[LDA+U] chromium cadmium indium fluoride (CrCdInF6) (P312): maximum local spin moment = 2.539 Bohr magnetons
[PBEsol] ordered GaAs0.5Sb0.5 (P3m1), +1.2% uniaxial deformation along [11-20] (remark: without LO-TO splitting): ω_max(Γ) = 252 cm-1